First-principles data

rVV10 gives MgAl2Se4 (R-3m) (remark: without LO-TO splitting) a maximum zone-center phonon frequency (no LO-TO splitting) of 450 cm⁻¹.
r²SCAN gives Zn2HgBeMg2Te6 (C2) (under +4.5% shear between [100] and [010]) (remark: without LO-TO splitting) a maximum zone-center phonon frequency (no LO-TO splitting) of 427 cm⁻¹.
r²SCAN predicts that Nb6Mn4CoPd (I4/mmm) (remark: without LO-TO splitting) has a maximum zone-center phonon frequency (no LO-TO splitting) of 259 cm⁻¹.
SevenNet-0+D3(BJ) (machine-learned potential) gives Na2KSbO4 (I-42m) (remark: without LO-TO splitting) a maximum zone-center phonon frequency (no LO-TO splitting) of 702 cm⁻¹.